## Ru(0001)/CoSi(001) (FeSi structure) interface
r2SCAN+rVV10 results
remark: this method failed its lab check
work of separation: 4.35 J/m²
work of adhesion (at most twice the metal's surface energy): 4.35 J/m²
contact angle: 70 degrees